Computed values

ReTe2 [Pa-3] by PW91 (remark: doubtful: it includes the strain energy of another functional's geometry) => relative energy vs. the 2H polytype 59.43 meV/atom
tungsten(IV) sulfide (WS2) [R3m, no. 160] by LDA => relative energy vs. the 2H polytype 1.50 meV/atom